Simulation summary

| compound | symmetry | system | measured | functional | remark | calculated Eg [eV] |
|---|---|---|---|---|---|---|
| Sr2IrBiO6 | P-1 | - | - | HSEsol | not the ground state; doubtful | 0.72 |
| Co4Ir2VTa3 | Amm2, #38 | - | - | r2SCAN | - | 0.00 |
| Sc3Ru2Cu | P4/mmm | - | - | r2SCAN | - | 0.00 |
| Ga3PtMg | I4mm, #107 | - | - | HSE06 | - | 0.00 |
| LaRu2SiAs | I4mm | - | - | OFR2 | - | 0.00 |
| Ta5Mo4 | I4/mmm | (100) surface, 14.5 Å film | - | r2SCAN | - | 0.00 |
| Pb2SeO4F2 | C2/c | (110) surface, 8.7 Å film | - | HISS | - | 5.77 |
| Cd2Th(11-20) slab | P6/mmm, #191 | 7.5 Å film | - | HSE06 | - | 0.00 |
| AlTi2(10-10) slab | P6_3/mmc, #194 | 11.7 Å film | - | LDA | - | 0.00 |
| IrNaS2 | P-3m1, #164 | - | - | HSE06 | - | 2.24 |
| CrZrHf2N4 | Pmmm, #47 | - | - | HSE06 | - | 0.00 |
| MoWSnSeS5 | Cm, #8 | - | - | rev-vdW-DF2 | - | 0.00 |
| Nb4B2SnAs | P-6m2 | (11-20) surface, 5.0 Å film | - | HSE06 | - | 0.00 |
| SnZn2GeS6 | R3, #146 | - | - | PBE0-1/3 | - | 3.25 |
| Y2Ca3SrO6 | Cm, #8 | - | - | HISS | - | 0.00 |
| V3Mo2Rh | P4/mmm | - | - | r2SCAN | - | 0.00 |
| PbSrHfS4 | Cmmm | - | - | HSE06 | - | 1.58 |
| PdRh4(001) slab | Immm, #71 | 6.7 Å film | - | HSE06 | - | 0.00 |
| PdAg | P-6m2 | (11-20) surface, 5.6 Å film | - | r²SCAN-L | - | 0.00 |
| SiC | R3m | sheet, 2 layers | bulk SiC (2H, P63mc): band gap 3.3 eV | rVV10 | - | 2.07 |
| TiHfS2Se2 | C2/m, #12 | sheet, 1 layer | - | HSE06+D3 | - | 0.83 |
| K2NiF4-type Ca2SiO4(100) slab | - | 3.6 Å film | - | HSE06 | - | 4.10 |
| MgAu4Zn2Al | R-3m | - | - | r2SCAN | - | 0.00 |
| Sr3NaSb2H(100) slab | Immm, #71 | 9.4 Å film | - | PBEsol | - | 0.26 |
| HgAg2SI2(100) slab | Cmc2_1, #36 | 20.3 Å film | - | HSE06 | - | 2.46 |
| NiTaP | Pnma, #62 | - | - | HSE06 | - | 0.00 |
| RhAl2 | P-62m | (10-10) surface, 6.1 Å film | - | HSE06 | - | 0.00 |
| Ag4Ca3Sr | P4/mmm, #123 | - | - | r2SCAN | - | 0.00 |
| NiMoP | P-62m, #189 | - | band gap 0 eV (Fe2P type, a metal, no gap) | HSE06 | - | 0.00 |
| WMoGe2Si2 | Amm2, #38 | - | - | HSE06 | - | 0.00 |
| ZrGe(001) slab | Pnma, #62 | 8.1 Å film | bulk ZrGe (Pnma): band gap 0 eV (metallic, no gap) | r2SCAN | - | 0.00 |
| Mn5Nb4Zr | P4/mmm, #123 | - | - | WC | - | 0.00 |